DFT results

Compound  System  Method  Remark  Thermochemical threshold energy at 0 K [eV]
gas-phase dissociative ionization e⁻ + Ga(MeCp)Me → GaMe⁺ + MeCp + 2 e⁻  -  r²SCAN-D4//ωB97X-D3(BJ)  not checked against measurements  8.99
gas-phase dissociative electron attachment e⁻ + MoCl4(PMe3) → MoCl4⁻ + PMe3  -  r²SCAN-D4//ωB97X-D3(BJ)  not checked against measurements  -1.12
the gas-phase dissociative electron attachment e⁻ + GeBrI2 → GeBrI + I⁻  -  CCSD(T)//ωB97X-D3(BJ)  not checked against measurements  -2.03
gas-phase dissociative ionization e⁻ + B(OiPr) → B + OiPr⁺ (rearranged) + 2 e⁻  -  r²SCAN-D4//ωB97X-D3(BJ)  not checked against measurements  11.83
the gas-phase ion-pair formation e⁻ + GaMe(SH) → GaMe⁺ + SH⁻ + e⁻  -  PBE0-D3(BJ)//ωB97X-D3(BJ)  not checked against measurements  7.67
gas-phase ion-pair formation e⁻ + WO2(OiPr)2 → WO2(OiPr)⁻ + OiPr⁺ (rearranged) + e⁻  -  B2GP-PLYP-D3(BJ)//ωB97X-D3(BJ)  not checked against measurements  8.59
BCl$_2$ + Br⁻ channel of DEA to gaseous BCl$_2$Br  -  ωB97M-V//ωB97X-D3(BJ)  not checked against measurements  1.05
gas-phase dissociative electron attachment e⁻ + BMeEt → BMe + C2H5⁻  -  CCSD(T)//ωB97X-D3(BJ)  not checked against measurements  3.14
La⁺ production in the gas phase through e⁻ + LaH → La⁺ + H + 2e⁻  -  PBE0-D3(BJ)//ωB97X-D3(BJ)  not checked against measurements; an atom's spin-orbit lowering may be too small  8.11
CHI$_2$⁺ + Br + 2e⁻ channel in electron ionization of gaseous CHBrI$_2$  -  B2GP-PLYP-D3(BJ)//ωB97X-D3(BJ)  this method's mean absolute error is over its lab check's limit  10.16
gas-phase ion-pair formation e⁻ + Ga(OEt)2 → Ga(OEt)⁺ + OEt⁻ + e⁻  -  r²SCAN-D4//ωB97X-D3(BJ)  not checked against measurements  8.85
gas-phase ion-pair formation e⁻ + GeMe3F → GeMe3⁺ + F⁻ + e⁻  -  B2GP-PLYP-D3(BJ)//ωB97X-D3(BJ)  not checked against measurements  8.66
the gas-phase dissociative ionization e⁻ + AlMe2I → AlMe2 + I⁺ + 2 e⁻  -  r²SCAN-D4//ωB97X-D3(BJ)  not checked against measurements  14.08
ClO + F⁻ channel of DEA to gaseous ClOF  -  PBE0-D3(BJ)//ωB97X-D3(BJ)  not checked against measurements  -1.71
the gas-phase dissociative electron attachment e⁻ + P(O)H → PH⁻ + O  -  r²SCAN-D4//ωB97X-D3(BJ)  not checked against measurements  4.69
the gas-phase ion-pair formation e⁻ + GaH(OH) → GaH⁺ + OH⁻ + e⁻  -  PBE0-D3(BJ)//ωB97X-D3(BJ)  not checked against measurements  9.69
ionizing collision of an electron with a free C$_2$HCl$_3$ molecule producing CHClCCl + Cl⁺ + 2e  parent molecule: trichloroethylene  B2GP-PLYP-D3(BJ)//ωB97X-D3(BJ)  this method's mean absolute error is over its lab check's limit  16.65
gas-phase dissociative ionization e⁻ + Sb(OMe) → Sb⁺ + OCH3 + 2 e⁻  -  ωB97M-V//ωB97X-D3(BJ)  not checked against measurements; an atom's spin-orbit lowering may be too small  11.04
gas-phase dissociative electron attachment e⁻ + acac → CH3CCHC(O)CH3⁻ + O  parent molecule: the neutral radical of the acetylacetonato ligand  r²SCAN-D4//ωB97X-D3(BJ)  not checked against measurements  4.21
dissociative electron capture by gaseous RuFCl3 to give RuCl3⁻ and atomic fluorine  -  ωB97M-V//ωB97X-D3(BJ)  not checked against measurements; a ground state's spin is unsure  -0.63
NbOBr$_2$ + Br⁻ channel of DEA to gaseous NbOBr$_3$  -  PBE0-D3(BJ)//ωB97X-D3(BJ)  not checked against measurements  0.55
gas-phase dissociative electron attachment e⁻ + BMe2(CH2tBu) → BMe(CH2tBu) + CH3⁻  -  ωB97M-V//ωB97X-D3(BJ)  not checked against measurements  4.32
the gas-phase ion-pair formation e⁻ + LaCl2(SMe) → LaCl(SMe)⁺ + Cl⁻ + e⁻  -  r²SCAN-D4//ωB97X-D3(BJ)  not checked against measurements  7.25
NF$_3$⁺ + O + 2e⁻ channel in electron ionization of gaseous F$_3$NO  -  B2GP-PLYP-D3(BJ)//ωB97X-D3(BJ)  not checked against measurements  15.36
gas-phase ion-pair formation e⁻ + MeSH → CH2SH⁺ + H⁻ + e⁻  parent molecule: methanethiol  CCSD(T)//ωB97X-D3(BJ)  not checked against measurements  10.82
gas-phase dissociative electron attachment e⁻ + MoO(Me-amd)2 → MoO(Me-amd)⁻ + Me-amd  Me-amd: N,N'-dimethylacetamidinato  r²SCAN-D4//ωB97X-D3(BJ)  not checked against measurements; a ground state's spin is unsure  4.11
gas-phase dissociative electron attachment e⁻ + NEt2 → CH3CH2NCH2 + CH3⁻  parent molecule: diethylaminyl radical  B2GP-PLYP-D3(BJ)//ωB97X-D3(BJ)  not checked against measurements  0.98
gas-phase dissociative electron attachment e⁻ + SiH3Me → SiH3 + CH3⁻  -  r²SCAN-D4//ωB97X-D3(BJ)  not checked against measurements  3.58
gas-phase dissociative electron attachment e⁻ + MoMeF4 → MoF4⁻ + CH3  -  r²SCAN-D4//ωB97X-D3(BJ)  not checked against measurements  -0.29
electron-induced dipolar dissociation of gaseous InF$_2$Br into F⁻ and InFBr⁺  -  r²SCAN-D4//ωB97X-D3(BJ)  not checked against measurements  9.50
the gas-phase dissociative ionization e⁻ + LaH2(OH) → LaH(OH)⁺ + H + 2 e⁻  -  B2GP-PLYP-D3(BJ)//ωB97X-D3(BJ)  not checked against measurements  8.02
gas-phase negative ion formation via e⁻ + SiF$_2$I → SiF$_2$⁻ + I  -  PBE0-D3(BJ)//ωB97X-D3(BJ)  not checked against measurements  0.94